Calculated properties

When TeP2O6F2 [P-3] (+1% biaxial strain in the (0001) plane) is calculated with HSE06+D3, the theoretical lowest direct band-gap energy E_dir is 5.050 eV, the energy difference ΔE with respect to the unstrained lattice is 0.224 meV per atom and the mean biaxial stress (tension positive) is 0.500 GPa.